DFT results

1. amorphous In-Ga-Zn oxide (In:Ga:Zn = 4:1:1), O atom (of a hydroxyl; neighbours In at 2.06 Å (which has 5 O), In at 2.12 Å (6 O); H at 0.974 Å; 0.97 Å from the defect) at interstitial H (charge -1; as a hydroxyl; nearest metals Zn at 2.2 Å, In at 2.4 Å, In at 2.6 Å, Ga at 2.7 Å and Zn at 3.2 Å): r2SCAN ΔSCF (remark: a learned potential made the glass; the structure isn't a minimum in HSE06; metals trap two of the electrons, and in HSE06 such forms are almost never as stable as charge +1; includes a lasting rearrangement of the glass; without the cell's charged background, about 0.2 eV higher per unit of positive charge) O 1s chemical shift in binding energy, referenced to the average of all O sites in the defect-free film 1.31 eV
2. an O vacancy near the interface of orthorhombic Hf0.5Zr0.5O2(100) on amorphous SiO2, 5.0 Å into the amorphous SiO2 from interface 1, total charge 0, reaction: Si-Si + H2O → Si-OH + H-Si: RPBE (remark: one path at one site in one model; may include a change elsewhere in the stack; not checked against measurements) ΔE<sub>TS</sub> vs. neutral site + H<sub>2</sub>O(g) 1.33 eV
3. gaseous imidazole, N atom (bonded to H and 2 C), molecule in isolation: RPBE ΔSCF on r2SCAN+rVV10 geometries N 1s XPS binding energy on the vacuum scale with single-line experimental calibration 406.63 eV, ΔE<sub>B</sub>(N 1s) relative to N bound to 3 H in NH<sub>3</sub>(g) 1.11 eV
4. reaction Mo(CH2CHCH2)Cp(CO)2* → Mo(CH2CHCH2)(CO)2* + (Cp)* on Mo(321): r2SCAN+rVV10//rev-vdW-DF2 (remark: this method puts whole depositions too far uphill) reaction energy relative to isolated adsorbed species, without coadsorbate interactions -1.68 eV
5. gaseous Fe(triaz)3, triaz: 1,3-diisopropyltriazenido: ωB97M-V//PBE0-D3(BJ) (remark: a ground state's spin is unsure) spin multiplicity of the ground state 2
6. gaseous MoCl5(NH2)⁻, doublet, anion of: amidopentachloromolybdenum: ωB97X-D3(BJ) highest Cl Hirshfeld spin population 0.08, Hirshfeld spin on NH2 -0.03
7. amorphous In-Ga-Zn oxide (In:Ga:Zn = 2:2:1), O atom (bonded to 1 In and 2 Ga; 2.70 Å from the defect) at interstitial H (charge -1; as a hydroxyl; nearest metals Ga at 2.3 Å, In at 2.6 Å, In at 2.7 Å, Ga at 2.7 Å and In at 2.9 Å): HSE06 on r2SCAN geometries (remark: such values missed their lab check; a learned potential made the glass; the structure isn't a minimum in HSE06; metals trap two of the electrons, and in HSE06 such forms are almost never as stable as charge +1) ¹⁷O quadrupole coupling C_Q (eQV_zz/h) 5.33 MHz
8. InGaZnO<sub>4</sub> (IGZO) (space group No. 10), In vacancy defect adjacent to Ga-site Si (v<sub>In</sub>–Si<sub>Ga</sub>), Ga and Zn ordered in rows, charge -2, on the In site with 6 O at 2.15 to 2.21 Å, atom: O with 1 Si at 1.65 Å and 2 Zn at 2.04 to 2.05 Å, 1.7 Å from the defect: HSE06 ΔSCF on r2SCAN geometries (remark: such values missed their lab check) O 1s binding energy shift with respect to the corresponding site in the pristine bulk 0.17 eV, O 1s core-level binding energy shift relative to the average over O sites in the perfect crystal 0.24 eV
9. the gas-phase reaction TeH(OtBu) → TeH(OH) + Me2C=CH2: PBE0-D3(BJ) (remark: not checked against measurements) single-step barrier height in enthalpy at 298 K 209.5 kJ mol⁻¹, ΔS‡ (298 K, 1 bar), one step 15 J/(mol K)
10. Al2Lu (space group Fd-3m), interstitial Al: r2SCAN (remark: not checked against measurements) effective defect formation energy in the stoichiometric compound at 300 °C 4.12 eV
11. the gas-phase reaction Hf(CH3O)(MeCp)2(CH3) + SiH(NH2)3 → HfH(CH3O)(MeCp)2 + Si(CH3)(NH2)3, second reactant: a molecular model of a hydride on nitride; surface modeled: silicon nitride: r2SCAN-D4//ωB97X-D3(BJ) (remark: not checked against measurements) heat of reaction ΔH at 298 K -26.4 kJ mol⁻¹
12. amorphous WO<sub>3</sub>, OH coverage 4.1 nm⁻² (native WOx model), butylphosphonic acid adsorbed, cell footprint 1.46 nm², gas pressure set to 10 Pa: transition-state theory on ωB97M-V//r2SCAN+rVV10 (remark: not checked against measurements; one patch of a glass that a learned potential made) base-10 logarithm of the equilibrium fractional coverage of the intact adsorbate at 250 °C, without reactions -0.7
13. α-cristobalite SiO2(101) with 2.4 OSiMe3 and 2.4 OH per nm², O atom (in C2H4O2; bonded to H and C) of reacted acetic acid (turned into C3H7O2 (with CH3 from the slab, on Si)), coverage 0.61 per nm²: r2SCAN ΔSCF on r2SCAN+rVV10 geometries (remark: not checked against measurements; one of several forms of this termination; other products may be lower) O 1s binding energy shift relative to O bonded to H and C in gas-phase AcOH -2.58 eV, initial-state part of the O 1s shift (relative to O bonded to H and C in gaseous AcOH) -1.31 eV, final-state (screening) part of the O 1s shift (relative to O bonded to H and C in gaseous AcOH) -1.27 eV
14. TiN(001)/monoclinic ZrO<sub>2</sub>(010)/TiN(001) capacitor with excess oxygen (5.5 atoms/nm²), Ti vacancy (in the electrode's outer plane; nearest its centre are Ti at 1.7 Å, O at 2.0 Å and N at 2.2 Å) in a stack: PBEsol on r2SCAN geometries (remark: atoms' shifts narrowly missed their lab check; one small model of the interface; includes a wider rearrangement of the stack; atoms move off their sites) initial-state O 1s BE with the defect minus that without it, for one atom 3.3 Å from the defect center 0.05 eV, initial-state Zr 3d BE with the defect minus that without it, for one atom 3.4 Å from the defect center 0.07 eV, initial-state O 1s BE with the defect minus that without it, for one atom 3.5 Å from the defect center 0.07 eV
15. rock salt Al0.75Sc0.25N with Gd on 8.33% of the cation sites, stress-free, one quasi-random Al32Sc12Gd4N48 cell: LDA (remark: the same calculation in r2SCAN+rVV10 missed its lab check) energy above the wurtzite phase 120.2 meV per formula unit
16. otherwise clean Si(001)-2×1, with one Sb atom in the nearest like top site that isn't bonded to the site, reaction H* + H* → H2(g) (recombinative desorption) at neighbouring atoms of two dimers in one row (Si-H and Si-H), 2.36 nm² cell: rev-vdW-DF2//r2SCAN+rVV10 (remark: r2SCAN+rVV10 missed its lab check on barriers; a bare dimer is flat rather than buckled in some state) barrier height 2.04 eV, reverse activation energy from the adsorbed products 0.05 eV